{"compound": "fcc Cu", "method": "r²SCAN", "volumetric mass density [g cm⁻³]": 9.23, "energy relative to the most stable decomposition products [meV atom⁻¹]": 0, "E_coh [eV/atom]": 3.89, "DOS at EF [per eV per atom]": 0.28, "measured": "density 8.92 g/cm³ (fcc, 298 K), cohesive energy 337.6 kJ/mol (fcc, heat of sublimation at 298 K)"}
{"compound": "LuCl₂", "space_group": "P6₃/mmc, no. 194", "method": "r2SCAN+D4", "volumetric mass density [g cm⁻³]": 5.59, "energy relative to the most stable decomposition products [meV atom⁻¹]": 78}
{"compound": "Hg2In8SnSe3S13", "space_group": "R3m", "method": "r2SCAN+rVV10", "volumetric mass density [g cm⁻³]": 5.41, "E_coh [eV/atom]": 3.41}
{"compound": "La₁₁Cr₄ThN₂₀", "space_group": "P4, no. 75", "method": "r²SCAN", "volumetric mass density [g cm⁻³]": 7.01, "energy relative to the most stable decomposition products [meV atom⁻¹]": 9, "E_coh [eV/atom]": 5.83, "DOS at EF [per eV per atom]": 0.21}
{"compound": "BaSrMg₂Ta₂N₆", "space_group": "Pmmn, no. 59", "method": "r²SCAN", "volumetric mass density [g cm⁻³]": 6.88, "energy relative to the most stable decomposition products [meV atom⁻¹]": 32, "E_coh [eV/atom]": 5.61}
{"compound": "NaLi₄Ti₁₀B₂₄", "space_group": "P6/mmm, no. 191", "method": "r²SCAN", "volumetric mass density [g cm⁻³]": 3.28, "energy relative to the most stable decomposition products [meV atom⁻¹]": 6, "E_coh [eV/atom]": 6.10, "DOS at EF [per eV per atom]": 0.12}
{"compound": "ZnZrSe₂S", "space_group": "P-3m1, no. 164", "method": "r²SCAN", "volumetric mass density [g cm⁻³]": 4.65, "energy relative to the most stable decomposition products [meV atom⁻¹]": 79, "E_coh [eV/atom]": 4.30}
{"compound": "WMoO₆", "space_group": "P-6, no. 174", "method": "r²SCAN", "volumetric mass density [g cm⁻³]": 5.07, "energy relative to the most stable decomposition products [meV atom⁻¹]": 86, "E_coh [eV/atom]": 5.94}
{"compound": "BiRh2Te3", "space_group": "Pc", "method": "r²SCAN", "volumetric mass density [g cm⁻³]": 9.49, "energy relative to the most stable decomposition products [meV atom⁻¹]": 23, "E_coh [eV/atom]": 3.75, "DOS at EF [per eV per atom]": 0.62}
{"compound": "TiTaReAu", "space_group": "P4/nmm", "method": "PBEsol", "volumetric mass density [g cm⁻³]": 15.89, "energy relative to the most stable decomposition products [meV atom⁻¹]": 5, "DOS at EF [per eV per atom]": 0.35}
{"compound": "YBiAl₂O₆", "space_group": "Pmc2₁, no. 26", "method": "r²SCAN", "volumetric mass density [g cm⁻³]": 7.08, "energy relative to the most stable decomposition products [meV atom⁻¹]": 50, "E_coh [eV/atom]": 6.00}
{"compound": "GdBO₃", "space_group": "Pnma, no. 62", "method": "r²SCAN", "volumetric mass density [g cm⁻³]": 6.48, "energy relative to the most stable decomposition products [meV atom⁻¹]": 30, "E_coh [eV/atom]": 7.00}
{"compound": "Y2NiRhSi2", "space_group": "Pmc21", "method": "r²SCAN", "volumetric mass density [g cm⁻³]": 6.24, "energy relative to the most stable decomposition products [meV atom⁻¹]": 33, "E_coh [eV/atom]": 5.56, "DOS at EF [per eV per atom]": 0.55}
{"compound": "Ba₄Sr₅Mn₈TiO₂₇", "space_group": "R3m, no. 160", "method": "r²SCAN", "volumetric mass density [g cm⁻³]": 5.47, "energy relative to the most stable decomposition products [meV atom⁻¹]": 54, "E_coh [eV/atom]": 5.43}
{"compound": "ScMoGe", "space_group": "P-62m, no. 189", "system": "no spin", "method": "r²SCAN", "volumetric mass density [g cm⁻³]": 6.79, "E_coh [eV/atom]": 4.94, "DOS at EF [per eV per atom]": 1.053}
{"compound": "Sc₃₀Si₁₉", "space_group": "P-31m, no. 162", "method": "r²SCAN", "volumetric mass density [g cm⁻³]": 3.26, "energy relative to the most stable decomposition products [meV atom⁻¹]": 29, "E_coh [eV/atom]": 5.06, "DOS at EF [per eV per atom]": 0.61}